Computed values

amorphous Ga2O3, O atom (bonded to 3 Ga; 2.63 Å from the defect) at interstitial H (charge -1; as H on metal; nearest metals Ga at 1.5 Å, Ga at 2.5 Å, Ga at 2.8 Å, Ga at 3.0 Å and Ga at 3.2 Å) by LAK on r2SCAN geometries (remark: such values missed their lab check; a learned potential made the glass; usually not the lowest form at this charge; includes a lasting rearrangement of the glass) → ¹⁷O NMR quadrupolar coupling parameter C_Q 3.26 MHz
amorphous InGaO_x (In/Ga = 1/5), O atom (bonded to 1 In and 2 Ga at 1.83 to 2.07 Å), defect-free, quenched sample 5 by r2SCAN (remark: such values missed their lab check; a learned potential made the glass) → ¹⁷O NMR quadrupolar coupling parameter C_Q 5.49 MHz, EFG asymmetry parameter η 0.47
amorphous GaZnO_x (Ga/Zn = 1/5), O atom (bonded to 1 Ga and 3 Zn; 2.83 Å from the defect) at an O vacancy (charge +2; the missing O was bonded to 4 Zn; nearest metals Zn at 2.0 Å, Zn at 2.2 Å, Zn at 2.6 Å, Zn at 2.9 Å and Zn at 3.3 Å) by r2SCAN (remark: such values missed their lab check; a learned potential made the glass) → ¹⁷O NMR quadrupolar coupling parameter C_Q -2.14 MHz, EFG asymmetry parameter η 0.67
amorphous In-Ga-Zn oxide (In:Ga:Zn = 2:1:3), O atom (bonded to 1 In and 3 Zn; 2.78 Å from the defect) at interstitial H (charge -1; as a hydroxyl; nearest metals Zn at 2.3 Å, Zn at 2.4 Å, Ga at 2.7 Å, Zn at 2.9 Å and Ga at 3.0 Å) by LAK on r2SCAN geometries (remark: such values missed their lab check; a learned potential made the glass; it may ionize in a larger cell; metals trap two of the electrons, and in HSE06 such forms are almost never as stable as charge +1) → ¹⁷O NMR quadrupolar coupling parameter C_Q 2.36 MHz
amorphous In-Ga oxide (In:Ga = 3:1), O atom (bonded to 3 In; 1.93 Å from the defect) at interstitial H (charge -1; as a hydroxyl; nearest metals In at 2.4 Å, Ga at 2.6 Å, In at 2.6 Å, In at 2.7 Å and In at 2.8 Å) by HSE06 on r2SCAN geometries (remark: such values missed their lab check; a learned potential made the glass; it may ionize in a larger cell; metals trap two of the electrons, and in HSE06 such forms are almost never as stable as charge +1) → ¹⁷O NMR quadrupolar coupling parameter C_Q 5.02 MHz
amorphous In-Ga-Zn oxide (In:Ga:Zn = 1:4:1), O atom (bonded to 1 In, 1 Ga and 1 Zn; to 1 In and 2 Ga without the defect; 3.16 Å from the defect) at interstitial H (charge -1; as a hydroxyl; nearest metals In at 2.4 Å, Ga at 2.5 Å, Ga at 2.7 Å, In at 2.8 Å and In at 2.8 Å) by HSE06 on r2SCAN geometries (remark: such values missed their lab check; a learned potential made the glass; metals trap two of the electrons, and in HSE06 such forms are almost never as stable as charge +1; includes a lasting rearrangement of the glass) → ¹⁷O NMR quadrupolar coupling parameter C_Q 5.84 MHz
amorphous InZnO_x (In/Zn = 5/1), O atom (bonded to 2 In and 1 Zn; 3.63 Å from the defect) at an O vacancy holding one H (charge +1; as H on metal; the missing O was bonded to 3 In; nearest metals In at 2.0 Å, In at 2.3 Å, In at 2.3 Å, Zn at 3.0 Å and In at 3.4 Å) by HSE06 on r2SCAN geometries (remark: such values missed their lab check; a learned potential made the glass) → ¹⁷O NMR quadrupolar coupling parameter C_Q 3.55 MHz
amorphous InZnO_x (In/Zn = 1/3), O atom (bonded to 3 In; 3.86 Å from the defect) at interstitial H (charge +1; as a hydroxyl; nearest metals Zn at 2.4 Å, Zn at 2.5 Å, Zn at 2.7 Å, In at 2.8 Å and Zn at 3.0 Å) by r2SCAN (remark: such values missed their lab check; a learned potential made the glass) → ¹⁷O NMR quadrupolar coupling parameter C_Q 4.43 MHz, EFG asymmetry parameter η 0.85